Computed values

Task: estimate the r2SCAN+SOC result for the NbV2 (10-10) surface in P63/mmc (8.7 Å thick) (remark: doubtful: it includes the strain energy of another functional's geometry).
Answer: surface formation energy 2.74 J m⁻²

Q: What does HISS give for the TbRu2P2 (100) surface in I4/mmm (6.0 Å thick) (remark: doubtful: it includes the strain energy of another functional's geometry)?
A: The surface formation energy is 2.19 J m⁻².

Q: What does r2SCAN+rVV10 give for the Pd2In (001) surface in Pnma (8.2 Å thick) (remark: doubtful: it includes the strain energy of another functional's geometry)?
A: The surface formation energy is 1.62 J m⁻².

Task: estimate the LDA result for the Ta4NbW (101) surface in P4/mmm (9.3 Å thick) (remark: doubtful: it includes the strain energy of another functional's geometry).
Answer: surface formation energy 3.14 J m⁻²

Task: estimate the PBEsol result for the BaSr2RhO5 (010) surface in Immm (5.9 Å thick).
Answer: surface formation energy 1.30 J m⁻²

Task: estimate the HSE06 result for the ordered In0.5Al1.5NAs (11-20) surface in P3m1 (7.3 Å thick) (remark: doubtful: it includes the strain energy of another functional's geometry).
Answer: surface formation energy 0.36 J m⁻²

Task: estimate the rev-vdW-DF2 result for the YAg8 (110) surface in I4/mmm (6.2 Å thick) (remark: doubtful: it includes the strain energy of another functional's geometry).
Answer: surface formation energy 1.00 J m⁻²

Task: estimate the HSE06 result for the Au6Ag2In (010) surface in C2/m (6.3 Å thick) (remark: doubtful: it includes the strain energy of another functional's geometry).
Answer: surface formation energy 0.89 J m⁻²

Task: estimate the HISS result for the (11-20) surface of VCo2Si3 in R3m (3.7 Å film) (remark: doubtful: it includes the strain energy of another functional's geometry).
Answer: surface formation energy 2.30 J m⁻²

Task: estimate the SG4 result for the (101) surface of TaV2Mn3 in P4/mmm (8.3 Å film) (remark: doubtful: it includes the strain energy of another functional's geometry).
Answer: surface formation energy 3.60 J m⁻²

Task: estimate the PBEsol result for the HfNiAuAl (10-10) surface in P-3m1 (3.7 Å thick).
Answer: surface formation energy 2.31 J m⁻²

Q: What does PBEsol give for the Mn2FeB2 (101) surface in P4/mbm (6.4 Å thick)?
A: The surface formation energy is 3.51 J m⁻².

Q: What does PET-OMat-S (machine-learned potential) give for the CuCd2InS4 (100) surface in I-42m (11.3 Å thick)?
A: The surface formation energy is 0.80 J m⁻².

Task: estimate the r²SCAN result for the Ti3Ga (001) surface in Pmmn (10.2 Å thick).
Answer: surface formation energy 1.93 J m⁻²

Task: estimate the PBEsol result for the (010) surface of BaCaSi in Pnma (7.5 Å film).
Answer: surface formation energy 0.75 J m⁻²

Q: What does HSE12s give for the VHfNbC3 (11-20) surface in P3m1 (9.4 Å thick) (remark: doubtful: it includes the strain energy of another functional's geometry)?
A: The surface formation energy is 3.40 J m⁻².

Q: What does r2SCAN+D3(BJ)-ATM give for the (010) surface of Ag2Cu7Al3 in Imm2 (5.5 Å film)?
A: The surface formation energy is 2.05 J m⁻².

Task: estimate the r2SCAN+SOC result for the Ca2CdSb2 (100) surface in Cmc21 (9.2 Å thick) (remark: doubtful: it includes the strain energy of another functional's geometry).
Answer: surface formation energy 0.81 J m⁻²

Q: What does MACE-MPA-0 (machine-learned potential) give for the ordered Hf0.5Ti1.5BiP (11-20) surface in P3m1 (5.5 Å thick)?
A: The surface formation energy is 1.34 J m⁻².

Task: estimate the EAM (force field) result for the (110) surface of TaPd2Cu in P4/mmm (8.0 Å film).
Answer: surface formation energy 1.57 J m⁻²

Q: What does optB88-vdW give for the (010) surface of Li5NBr2 in Immm (12.0 Å film) (remark: doubtful: it includes the strain energy of another functional's geometry)?
A: The surface formation energy is 0.52 J m⁻².

Q: What does HISS give for the (100) surface of In2GaTe2Se in I4mm (4.2 Å film) (remark: doubtful: it includes the strain energy of another functional's geometry)?
A: The surface formation energy is 0.13 J m⁻².

Task: estimate the MACE-MPA-0 (machine-learned potential) result for the Rb2Ni3S4 (110) surface in Fmmm (7.5 Å thick).
Answer: surface formation energy 0.73 J m⁻²

Task: estimate the PBEsol result for the K5AuCl4 (100) surface in C2/m (12.9 Å thick).
Answer: surface formation energy 0.32 J m⁻²

Task: estimate the r²SCAN result for the FeBi2F8 (001) surface in C2/m (8.8 Å thick).
Answer: surface formation energy 0.35 J m⁻²

Task: estimate the r²SCAN result for the lead(IV) sulfide (001) surface in Pa-3 (10.3 Å thick).
Answer: surface formation energy 0.20 J m⁻²

Task: estimate the PBEsol result for the (001) surface of YAgSe2 in P212121 (20.4 Å film).
Answer: surface formation energy 0.53 J m⁻²

Q: What does HISS+SOC give for the Rb2PtTe2 (100) surface in Immm (8.0 Å thick) (remark: doubtful: it includes the strain energy of another functional's geometry)?
A: The surface formation energy is 0.75 J m⁻².

Q: What does WC give for the (100) surface of BaPd5Ga2 in Immm (9.9 Å film) (remark: doubtful: it includes the strain energy of another functional's geometry)?
A: The surface formation energy is 1.13 J m⁻².

Q: What does WC give for the Mg3Ag2Ga9 (010) surface in C2/m (9.6 Å thick) (remark: doubtful: it includes the strain energy of another functional's geometry)?
A: The surface formation energy is 0.99 J m⁻².

Q: What does MS0 give for the cesium hexachloroselenate (110) surface in Fm-3m (14.5 Å thick) (remark: doubtful: it includes the strain energy of another functional's geometry)?
A: The surface formation energy is 0.11 J m⁻².

Task: estimate the HISS result for the KTlCdSnTe4 (010) surface in I222 (8.4 Å thick) (remark: doubtful: it includes the strain energy of another functional's geometry).
Answer: surface formation energy 0.14 J m⁻²